Crystal  Space group  System  Theory  Remark  Result
zinc blende indium phosphide  -  point defect $\mathrm{O_{P}}$  DFT-HSE06  not converged with the cell's size; this method missed its lab check on levels  emission width at 300 K (hole capture at charge 0) 0.22 eV
zinc-blende GaAs  F-43m  Mo on Ga's site  DFT-HSE06  -  emission width at 300 K (hole capture at charge 0) 0.28 eV
Al$_3$YN$_4$  Cm, monoclinic  point defect $\mathrm{Mo_{Y}}$, an ordered alloy  DFT-HSE06  -  emission width at 300 K (hole capture at charge +1) 0.60 eV
cristobalite-like germanium diselenide  I$\bar{4}$2d, tetragonal  point defect $\mathrm{Fe_{Ge}}$  DFT-HSE06  this method missed its lab check on levels  emission width at 300 K (hole capture at charge -2) 0.25 eV